crystal, method, specific resistance [fΩ m²]
a Σ13(320) grain boundary in Mo with C for its roomy atom, "LDA (CP2K, on a learned potential's structure, mesh ang: 28, transmission mesh ang: 130)", 0.856